When the point defect Al_Si (5-fold site) in tetragonal Ca₂Pd₄SnSi₃ (P4̄m2) (1 in 12) is calculated with PBEsol, the electronic DOS in a window of about ±0.4 eV centered on the Fermi energy is 0.477 states/eV per atom.

We ran PBEsol on cubic TiIrZnGa (F4̄3m) and found that its lowest optical-branch frequency at the BZ center (negative for an imaginary mode) is 118.5 cm⁻¹.